Simulation summary

Within DFT (PBEsol), AlHfTi₆ in #187 is found to have a formation energy of -0.07 eV/atom.

Within DFT (PBEsol), AuZnBa₂ in #156 is found to have a formation energy of -0.28 eV/atom.

Within rVV10, SnPb₂Br₆ in #166 is found to have a formation energy of -1.14 eV/atom.

Pt3S2Se4 in P-3m1 was studied in TM (remark: doubtful: it includes the strain energy of another functional's geometry), where its formation energy equals -0.36 eV/atom.

Within PET-MAD-S 1.6 (machine-learned potential), Li2Zn3Al in R-3m is found to have a formation energy of -0.20 eV/atom.

AlZn₃Ni₃ in #166 was studied in DFT (PBEsol), where its formation energy equals -0.29 eV/atom.

Within rev-vdW-DF2, WNb₂Si₆ in #21 (remark: doubtful: it includes the strain energy of another functional's geometry) is found to have a formation energy of -0.41 eV/atom.

Within PET-MAD-S 1.6 (machine-learned potential), Ba4Ag2AsP in P2/m is found to have a formation energy of -0.83 eV/atom.

Ni₄Ti in #87 was studied in DFT (PBEsol), where its formation energy equals -0.32 eV/atom.

Hf₄CN₃ in #221 was studied in SevenNet-l3i5 (machine-learned potential), where its formation energy equals -1.64 eV/atom.

Sn₂InAu in #123 was studied in DFT (LDA) (remark: doubtful: it includes the strain energy of another functional's geometry), where its formation energy equals -0.04 eV/atom.

Within PET-OMAD-S (machine-learned potential), Cu₄Cd in #87 is found to have a formation energy of 0.05 eV/atom.

Within hybrid DFT (HSE06), CuNiTi in #107 (remark: doubtful: it includes the strain energy of another functional's geometry) is found to have a formation energy of -0.29 eV/atom.

Within optPBE-vdW, V₂TiW₃C₆ in #156 is found to have a formation energy of -0.25 eV/atom.

Within SCAN+rVV10, Nb₃Se₂ in #139 is found to have a formation energy of -0.69 eV/atom.

In2Al2AsSb3 in Pmm2 was studied in DFT (PBEsol), where its formation energy equals -0.13 eV/atom.

Within hybrid DFT (HSE06), InLi₂Cl₃ in #71 is found to have a formation energy of -1.56 eV/atom.

Within hybrid DFT (HSE06), Zn₄YAl in #191 is found to have a formation energy of -0.28 eV/atom.

CaAsPN₄ in #9 was studied in DFT (LDA) (remark: doubtful: it includes the strain energy of another functional's geometry), where its formation energy equals -0.66 eV/atom.

Within PET-OMat-S (machine-learned potential), ordered Hf₀.₅Ti₀.₅As₀.₅P₀.₅ in #186 is found to have a formation energy of -1.15 eV/atom.

CaMgS₂ in #166 was studied in DFT (r2SCAN), where its formation energy equals -2.06 eV/atom.

TiGeO₄ in #65 was studied in hybrid DFT (HSE06), where its formation energy equals -2.48 eV/atom.

ordered Sb₁.₅P₀.₅As₂Al in #160 was studied in DFT (PBEsol), where its formation energy equals 0.03 eV/atom.

Within hybrid DFT (HSE06), CdY₂La in #25 (remark: doubtful: it includes the strain energy of another functional's geometry) is found to have a formation energy of -0.08 eV/atom.

Within SCAN, GaMgCr₈ in #2 (remark: doubtful: it includes the strain energy of another functional's geometry) is found to have a formation energy of 0.15 eV/atom.

AlPSeS₂ in #12 was studied in PBEsol+D3(BJ) (remark: doubtful: it includes the strain energy of another functional's geometry), where its formation energy equals -0.46 eV/atom.

Within optB88-vdW, Ba3SrO4 in Cmmm is found to have a formation energy of -3.11 eV/atom.

PdRh₂Ti₃ in #123 was studied in DFT (r2SCAN), where its formation energy equals -0.72 eV/atom.

Within PET-OMat-S (machine-learned potential), Ta4CSb2P in P-3m1 is found to have a formation energy of -0.26 eV/atom.

Within RPA@r²SCAN, ScAgCuIn in F-43m is found to have a formation energy of -0.31 eV/atom.

ZnSr₂O₃ in #62 was studied in MACE-MPA-0 (machine-learned potential), where its formation energy equals -2.43 eV/atom.

ordered LiCaP₀.₅As₀.₅ in #187 was studied in DFT (LDA), where its formation energy equals -1.09 eV/atom.